First-principles data

Calculations on ordered BeTe$_{0.75}$Se$_{0.25}$ (P$\bar{4}$3m) with PET-OMAD-S+D3(BJ) (machine-learned potential) yield an enthalpy of mixing ΔH$_{mix}$ from the F$\bar{4}$3m end members BeTe and BeSe of 26.67 meV per atom.